- magnesium metasilicate ilmenite(0001), film 4.6 angstroms in thickness: HSE06@PBE theoretical band gap 4.67 eV; vs experiment: bulk MgSiO3 (enstatite, Pbca): band gap = 8.8 eV (300 K, normal-incidence specular reflectance)
- KZn2Ga2 (P4/nmm): PBE volume 22.1 Å³/atom
- Sn2AsBr (Pmn21), sheet, 1 layer: LDA electron affinity 4.83 eV
- orthorhombic Sn₂CSi₅ (No. 35), neutral Sn monovacancy, 32-atom supercell, referenced to the pure elements: vdW-DF-cx (remark: doubtful: it includes the strain energy of another functional's geometry) formation energy 1.15 eV
- TaN (tantalum mononitride), (10-10) film, about 8 Å thick, with tungsten in place of the outermost tantalum: PBEsol mean distance to the nearest neighbour 2.060 Å, height between the outermost atoms 5.506 Å, distance from a replaced site to the nearest atom of the rest of the film 2.035 Å
- monoclinic MoRuNi(001) (No. 12), film 12.0 angstroms in thickness: PBEsol surface energy 3.26 J/m2
- orthorhombic HfTiV₂O₈ (No. 21): PBE net magnetic moment 0.17 μB/atom
- orthorhombic InGa₂AlSb₄ (No. 25), neutral Al monovacancy, 32-atom supercell, referenced to the pure elements: MACE-MPA-0 (machine-learned potential) formation energy 1.40 eV
- orthorhombic WMo₂ (No. 69): MACE-MPA-0 (machine-learned potential) volume 15.8 Å³/atom
- orthorhombic SiP (Cmc21), sheet, 1 layer: optB88-vdW electron affinity 4.06 eV
- monoclinic ScInO₃ (No. 12): MACE-MPA-0 (machine-learned potential) volume 13.0 Å³/atom
- monoclinic MgSnO₂ (No. 6), In-for-Mg substitution (site 2 of 3), substitution level 1/6: r²SCAN+D3(BJ) substitution energy 3.55 eV
- orthorhombic YAl₂N₃(110) (No. 36), film 10.0 angstroms in thickness: PBE (remark: doubtful: it includes the strain energy of another functional's geometry) surface energy 1.59 J/m2
- Al3P2As (Imm2): MACE-MPA-0 (machine-learned potential) volume 21.5 Å³/atom
- orthorhombic CdHgS₂(100) (No. 31), film 4.2 angstroms in thickness: LDA electron affinity 4.14 eV
- tetragonal Ca₃Cu₂O₄Cl₂(101) (No. 139), film 7.6 angstroms in thickness: LDA work function 5.57 eV
- cubic Li₄Zn₄As₃P (No. 215), Cd-for-Zn substitution, substitution level 1/8: PBEsol substitution energy 0.27 eV
- sinoite (disilicon dinitride oxide), (010) surface plane, film 5.5 angstroms in thickness: PBEsol (remark: doubtful: it includes the strain energy of another functional's geometry) surface energy 2.14 J/m2
- monoclinic MgCdZn₄O₆ (No. 8), neutral Zn monovacancy (site 3 of 4), 36-atom supercell, referenced to the pure elements: r²SCAN (remark: doubtful: it includes the strain energy of another functional's geometry) formation energy 6.14 eV
- NiAs-type molybdenum mononitride(101̄0) (No. 194), film 5.0 angstroms in thickness: PBEsol density of states within about 0.2 eV of the Fermi level 0.564 states/eV per atom
- trigonal CdHgZnS₃ (No. 156), neutral Cd-on-Hg antisite defect, 24-atom supercell, referenced to the pure elements: MACE-MPA-0 (machine-learned potential) formation energy -1.04 eV
- B2 ScCu(110), film 18.5 angstroms in thickness: optB86b-vdW work function 3.73 eV
- orthorhombic CoNiSi₂(010) (No. 31), film 15.5 angstroms in thickness: r²SCAN mean distance to the nearest neighbour 2.252 Å, distance between the film's outermost nuclei 14.45 Å, shortest distance between two atoms 2.240 Å
- HfZr7C2N6 (Pm): revTPSS (remark: doubtful: it includes the strain energy of another functional's geometry) formation energy -1.69 eV/atom
- rhombohedral Be₃ZnS₂Te₂ (No. 160): vdW-DF-cx hole mass (harmonic mean over directions) 0.349 m_e
- LiBa3Ru2O9 (P63/mmc), Pt substituting for Ru, 1 in 4: revPBE (remark: not the ground state) net spin moment of the cell 5.978 μB, largest spin moment on one atom 1.357 μB
- CdHgZn2Cl8, sheet: WC ionization energy 7.58 eV
- VCrBr6, sheet: PBE largest spin moment on one atom 2.759 μB
- Ge3SiO8 (Pmmm), Sb substituting for Ge (site 3 of 3), 1 in 12: PBEsol substitution energy 3.27 eV
- monoclinic InGaAl₂O₆ (No. 8): LDA formation energy -2.67 eV/atom
- Ag9Ga2Sn (P-3m1): PBEsol density of states within about 0.4 eV of the Fermi level 0.309 states/eV per atom, highest zone-centre vibration of the computed cell 170.8 cm⁻¹
- trigonal Hf₂ZrCN₂ (No. 156), Ti-for-Hf substitution (next to 3 C and 3 N), substitution level 1/8: PBE density of states within about 0.4 eV of the Fermi level 0.298 states/eV per atom